First-principles data

* orthorhombic Pb6Te3Se2S in Pmm2, No. 25: r²SCAN (remark: doubtful) hole effective mass (harmonic mean over directions) 0.125 m0
* tetragonal ScTiTaO6 in P42nm, No. 102: r²SCAN hole effective mass (harmonic mean over directions) 2.143 m0
* CsAu2As in Cmcm: N12 (remark: doubtful) hole effective mass (harmonic mean over directions) 0.624 m0
* monoclinic Rb2CaZn2SeS3 in Cm, No. 8: r²SCAN (remark: doubtful) hole effective mass (harmonic mean over directions) 0.769 m0